Calculated properties

Compound & Symmetry & Case & Functional & Remark & Result \\
\hline
Hg6SSe2Te3 & P1 & neutral Te vacancy (site 1 of 3), 36-atom cell, from the pure elements & DFT (PBEsol) & - & energy of formation 1.53 eV \\
Ta$_{6}$Ru$_{5}$Rh & No. 12 & (100) slab, film thickness 18.7 Å & hybrid DFT (HSE06) & - & DOS near E$_{F}$ (about ±0.2 eV) 0.571 states/eV per atom \\
RhAgTe$_{4}$ & No. 10 & (100) slab, film thickness 5.1 Å & MVS & - & work function Φ 5.09 eV \\
InAlS$_{3}$ & No. 36 & 2D sheet, 3-layer & HSE06+D3 & - & calculated band gap 3.24 eV \\
SrPtIn & P31m & Sn substituting for In, 1 in 9 & hybrid DFT (HSE06) & - & substitutional energy -0.17 eV \\
Ca2Bi2Te3SeBr2 & Cm & - & r2SCAN+D3(BJ) & doubtful: it includes the strain energy of another functional's geometry & ΔE$_{f}$ -1.24 eV per atom \\
Sc$_{2}$S$_{3}$ & No. 15 & (010) slab, film thickness 21.7 Å & N12 & doubtful: it includes the strain energy of another functional's geometry & specific surface energy 0.36 J/m² \\
Zr$_{2}$Pt$_{2}$Ga & No. 15 & (100) slab, film thickness 13.3 Å & DFT-LDA & doubtful: it includes the strain energy of another functional's geometry & specific surface energy 2.38 J/m² \\
Ba2TaN3 & C2/c & (001) surface, 19.7 Å film & hybrid DFT (HSE06) & - & E$_{vac}$ − E$_{VBM}$ 4.09 eV \\
TiNi3 & I4/mmm & (100) surface, 7.1 Å film & AM05 & - & DOS near E$_{F}$ (about ±0.2 eV) 0.929 states/eV per atom \\
MgCd$_{2}$Y$_{4}$Ag & No. 107 & - & SG4 & - & DOS near E$_{F}$ (about ±0.4 eV) 0.939 states/eV per atom \\
Ta2GaC MAX phase & P63/mmc & Sn substituting for Ta, 1 in 16 & optB88-vdW & - & DOS near E$_{F}$ (about ±0.4 eV) 0.381 states/eV per atom \\
Sc2Pt4AlSi & Amm2 & - & DFT (PBEsol) & - & bulk modulus B$_{0}$ 179 GPa \\
Sc$_{3}$Pt$_{2}$Ga$_{3}$ & No. 189 & - & mTASK & - & calculated band gap 0.00 eV \\
alpha-CaB$_{2}$H$_{8}$ & No. 70 & - & AM05 & - & calculated largest eigenvalue gap in the neighborhood of the Fermi level 4.710 eV; calculated E$_{LUMO}$ − E$_{HOMO}$ 4.710 eV \\
ScGaO3 & C2/c & (001) surface, 7.9 Å film & MACE-MPA-0 (machine-learned potential) & - & specific surface energy 1.23 J/m² \\
In3P2Sb & I-4m2 & - & DFT (r2SCAN) & - & unit cell dimension a 4.328 Å; unit cell dimension c 18.36 Å; density 5.100 g/cm^3; nearest-neighbor distance averaged over all atoms 2.622 Å; average nearest-neighbor distance around Sb (CN = 4) 2.778 Å \\
BaPdAgSn$_{2}$ & No. 67 & - & DFT (r2SCAN) & - & DOS near E$_{F}$ (about ±0.4 eV) 0.482 states/eV per atom \\
ZrSHBr & - & neutral S$_{Br}$ in a sheet, 48-site supercell & hybrid DFT (HSE06) & - & net μ$_{spin}$ per cell 1 μ_B; largest atomic spin magnetic moment 0.057 μ_B \\
BaSrPtO3 & C2/m & (100) surface, 12.9 Å film & DFT (PBEsol) & - & E$_{vac}$ − E$_{VBM}$ 2.14 eV \\
Rb2NiH4 & I4/mmm & (100) surface, 5.9 Å film & DFT (r2SCAN) & - & E$_{vac}$ − E$_{VBM}$ 3.08 eV \\
Zr$_{5}$TiIr$_{2}$ & No. 115 & - & PET-OMat-S (machine-learned potential) & - & ΔE$_{f}$ -0.47 eV per atom \\
TaPt & No. 123 & (110) slab, film thickness 5.9 Å & EAM (force field) & - & specific surface energy 1.99 J/m² \\
ScInGa$_{2}$N$_{4}$ & No. 12 & (010) slab, film thickness 4.7 Å & HSE03 & - & work function Φ 4.57 eV \\
wolframite-type MgWO$_{4}$ & - & Hf$_{W}$, 1 out of 8 & DFT (PBEsol) & - & net μ$_{spin}$ per cell 2 μ_B; largest atomic spin magnetic moment 0.440 μ_B \\
Ti$_{4}$Zr$_{2}$Co$_{5}$Rh & No. 139 & - & DFT (r2SCAN) & doubtful: it includes the strain energy of another functional's geometry & energy of mixing ΔE$_{mix}$ (reference states: Ti$_{2}$ZrCo$_{3}$ and Ti$_{2}$ZrRh$_{3}$, both in space group P4/mmm) 10.14 meV atom⁻¹ \\
Cu3As2O8 & P-1 & Mo substituting for As, 1 in 4 & r2SCAN+rVV10 & not the ground state & net μ$_{spin}$ per cell 5 μ_B; largest atomic spin magnetic moment 0.665 μ_B \\
TiIr$_{2}$RhAl$_{4}$ & No. 166 & (11$\bar{2}$0) slab, film thickness 6.4 Å & hybrid DFT (HSE06) & not the ground state; doubtful: it includes the strain energy of another functional's geometry & specific surface energy 1.81 J/m² \\
SnZnGe$_{2}$O$_{6}$ & No. 146 & neutral V$_{Zn}$, pure-element reservoirs, 40-atom supercell & DFT-LDA & doubtful: it includes the strain energy of another functional's geometry & energy of formation 0.98 eV \\
Ti$_{2}$CoGa & No. 123 & (110) slab, film thickness 9.8 Å & AM05 & - & work function Φ 3.73 eV \\
perovskite SrFeO$_{3}$ & - & Zr$_{Sr}$, 1 out of 7 & DFT (r2SCAN) & - & DOS near E$_{F}$ (about ±0.4 eV) 0.205 states/eV per atom; near-E$_{F}$ spin polarization 0.35 %; net μ$_{spin}$ per cell 29.19 μ_B; largest atomic spin magnetic moment 3.544 μ_B \\
Pd3Pb2Te2 & Pmmn & Mo substituting for Pd (9-fold site), 1 in 12 & optPBE-vdW & - & DOS near E$_{F}$ (about ±0.4 eV) 0.453 states/eV per atom \\